MEAM (force field) predicts that NiCu2 in I4/mmm, #139 (-2.4% axial strain in the [110] direction) has a minimum optical phonon frequency ω_min at the Γ point (imaginary modes negative) of 129.5 cm⁻¹.
HSE predicts that NaLiTeO4 in I-4, #82 (uniaxial ε_[110] = +2.4%, ε⊥ = 0) has a minimum optical phonon frequency ω_min at the Γ point (imaginary modes negative) of 140.4 cm⁻¹.
SG4 predicts that Mg2ScSn in P4/mmm, #123 (under biaxial strain of +2.4% in the (001) plane, other dimensions fixed) has a minimum optical phonon frequency ω_min at the Γ point (imaginary modes negative) of 137.0 cm⁻¹.
GGA-PBEsol predicts that TiRu2Al3 in P4/mmm, #123 has a minimum optical phonon frequency ω_min at the Γ point (imaginary modes negative) of 116.4 cm⁻¹, a phonon-limited basal-plane resistivity at 300 K of 17.15 μΩ cm, a phonon-limited electrical resistivity ρc at 300 K of 37.11 μΩ cm, an electron-phonon coupling parameter of 0.360 and an average distance an electron travels between collisions at 300 K of 5.487 nm.
HISS gives La4Mg3Ga in R-3m, #166 a minimum optical phonon frequency ω_min at the Γ point (imaginary modes negative) of 61.50 cm⁻¹.
r²SCAN gives ZrHfNbN3 in P3m1, #156 a minimum optical phonon frequency ω_min at the Γ point (imaginary modes negative) of 119.3 cm⁻¹.
r²SCAN gives Mn2Co3Al in Cmmm, #65 (+0.75% isotropic strain within the (100) plane) a minimum optical phonon frequency ω_min at the Γ point (imaginary modes negative) of 153.6 cm⁻¹.
r²SCAN predicts that ScAgZnAl in F-43m, #216 has a minimum optical phonon frequency ω_min at the Γ point (imaginary modes negative) of 120.7 cm⁻¹.
GGA-PBEsol predicts that MgHg2Te3 in Imm2, #44 (under an applied pressure of 4 GPa) has a minimum optical phonon frequency ω_min at the Γ point (imaginary modes negative) of 13.80 cm⁻¹.
HSE predicts that V5Ru in Cmmm (+0.75% biaxial strain in the (100) plane) has a minimum optical phonon frequency ω_min at the Γ point (imaginary modes negative) of 198.3 cm⁻¹.
B1WC predicts that KAuI2 in C2/m (on the lattice of TlAuI2) has a minimum optical phonon frequency ω_min at the Γ point (imaginary modes negative) of 38.19 cm⁻¹.
PET-OMAD-S (machine-learned potential) predicts that ZrTaGa in Imma, #74 has a minimum optical phonon frequency ω_min at the Γ point (imaginary modes negative) of 85.21 cm⁻¹.
MACE-MPA-0 (machine-learned potential) gives PbB2HfSe6 in R-3, #148 a minimum optical phonon frequency ω_min at the Γ point (imaginary modes negative) of 19.40 cm⁻¹.
PET-MAD-S 1.6 (machine-learned potential) gives AlB2-type ZrB2 in P6/mmm a minimum optical phonon frequency ω_min at the Γ point (imaginary modes negative) of 421.6 cm⁻¹.
HSE predicts that BaPt2In in R-3m, #166 has a minimum optical phonon frequency ω_min at the Γ point (imaginary modes negative) of 54.57 cm⁻¹.
GGA-PBEsol predicts that Na2AgP in Cmcm has a minimum optical phonon frequency ω_min at the Γ point (imaginary modes negative) of 69.08 cm⁻¹.